First-principles data

Ba4CaAg (space group P4/mmm, no. 123) | HSE06 | density of states N(E) averaged over approximately EF ± 0.2 eV: 1.032 states/eV per atom
BaFeP (101) surface (space group P4/nmm, no. 129), 10.6-Å-thick slab | PBEsol | density of states N(E) averaged over approximately EF ± 0.2 eV: 0.932 states/eV per atom | spin polarization near the Fermi level: -21.29 % | largest single-site spin moment (m_max): 0.927 μB
Sc2CuGe2 (space group C2/m), (010) surface, 6.0 Å film | HSE06 | density of states N(E) averaged over approximately EF ± 0.2 eV: 0.451 states/eV per atom
TiMn2Sb (space group Fm-3m), (110) surface, 4.2 Å film | PBEsol (remark: doubtful) | density of states N(E) averaged over approximately EF ± 0.2 eV: 0.798 states/eV per atom | spin polarization near the Fermi level: -1.22 % | largest single-site spin moment (m_max): 2.010 μB
Zr2AuB2 (110) surface (space group Cmmm, no. 65), 9.1-Å-thick slab | r²SCAN | density of states N(E) averaged over approximately EF ± 0.2 eV: 0.572 states/eV per atom
TiMo3 (010) surface (space group Cmmm, no. 65), 6.7-Å-thick slab | r²SCAN | density of states N(E) averaged over approximately EF ± 0.2 eV: 1.244 states/eV per atom
BaY2Ag3 (110) surface (space group P4/mmm, no. 123), 7.9-Å-thick slab | r²SCAN | density of states N(E) averaged over approximately EF ± 0.2 eV: 1.018 states/eV per atom
GaSn2Bi (110) surface (space group I-42d, no. 122), 4.5-Å-thick slab | mBEEF | density of states N(E) averaged over approximately EF ± 0.2 eV: 0.379 states/eV per atom
CrNiN2 (110) surface (space group I-42d, no. 122), 6.1-Å-thick slab | r²SCAN (remark: doubtful) | density of states N(E) averaged over approximately EF ± 0.2 eV: 0.308 states/eV per atom | spin polarization near the Fermi level: 33.72 % | largest single-site spin moment (m_max): 1.470 μB
TaVSi (space group P4/nmm, no. 129) | r²SCAN | density of states N(E) averaged over approximately EF ± 0.2 eV: 0.501 states/eV per atom
Mg4PdAl (space group I422), (100) surface, 13.4 Å film | MS-B86bl | density of states N(E) averaged over approximately EF ± 0.2 eV: 0.441 states/eV per atom
ScHfP2 (110) surface (space group I4_1/amd, no. 141), 5.5-Å-thick slab | HISS | density of states N(E) averaged over approximately EF ± 0.2 eV: 0.297 states/eV per atom
BaRu2O6 (11-20) surface (space group P-31m, no. 162), 10.6-Å-thick slab | v2-sregTM | density of states N(E) averaged over approximately EF ± 0.2 eV: 0.513 states/eV per atom
211 MAX phase Ta2AlC (10-10) surface, 5.3-Å-thick slab | r²SCAN (remark: doubtful) | density of states N(E) averaged over approximately EF ± 0.2 eV: 0.406 states/eV per atom
Sr2CoTcO6 (space group I4/m, no. 87) | r²SCAN (remark: not the ground state) | density of states N(E) averaged over approximately EF ± 0.2 eV: 0.312 states/eV per atom | spin polarization near the Fermi level: -100 % | largest single-site spin moment (m_max): 2.746 μB
VRh8, (100)-oriented slab, thickness ≈ 8 Å, indexed as {110} in the underlying cubic cell, Ni substituted for the outermost Rh | PBEsol | density of states N(E) averaged over approximately EF ± 0.2 eV: 1.533 states/eV per atom | spin polarization near the Fermi level: -4.88 % | largest single-site spin moment (m_max): 0.379 μB